DFT results

Calculations on interstitial O2 in low-density a-InGaZnO4 (5.53 g/cm³) (mean over sites beside voids) with DD-PBE0 (remark: a learned potential made the glass; not checked against measurements, and a related check on crystals missed) yield an effective correlation energy U of 0.22 eV.
Calculations on the etch step (*O)3SiCl + H2O(g) → (*O)3Si(OH) + HCl(g) (H2O replacing Cl) on SiO2(101) surface in the α-cristobalite phase with a silanol number of 4.9 OH/nm² (single silanols) (simulation cell of 1.63 nm²) with transition-state theory on HSE06-D3(BJ)//r2SCAN+rVV10 with a CCSD(T) cluster correction (remark: r2SCAN+rVV10 missed its lab check on barriers; a higher saddle may lie on the way) yield a log10 of the rate of crossing the barrier in s⁻¹ (from the gas at 1 Torr, per free site, 250 °C) of -3.7, a log10 of the rate of crossing the barrier in s⁻¹ (from the gas at 1 Torr, per free site, 600 °C) of -1.5, a log10 of the rate constant of crossing the barrier in s⁻¹ (from the adsorbed state, 25 °C) of -8.1, a log10 of the rate constant of crossing the barrier in s⁻¹ (from the adsorbed state, 250 °C) of 0.5 and a log10 of the rate constant of crossing the barrier in s⁻¹ (from the adsorbed state, 600 °C) of 5.1.